Computed values

Compound, Symmetry, Case, Theory, Result
tetragonal In2PN, #115, -, GGA-PBEsol, ΔEf -0.03 eV atom⁻¹
trigonal Mo3Nb3Al2C4, #164, "-1.5% strain along [11-20], no Poisson relaxation", GGA-PBE, avg. NN distance rNN 2.250 Å; shortest bond length from Al to its first coordination sphere 2.787 Å; d_max from Al to its first coordination shell 3.069 Å